Calculated properties

## CuCdGaS₃ [Cm, no. 8]
DFT (r2SCAN) results
D_calc: 4.58 g/cm^3
formation energy with respect to competing phases: 28 meV atom⁻¹
atomisation energy per atom: 3.49 eV atom⁻¹

## GaAl₃Sb₄ [I4̄2m, no. 121]
r2SCAN+rVV10 results
net spin moment: 0.0 μB per atom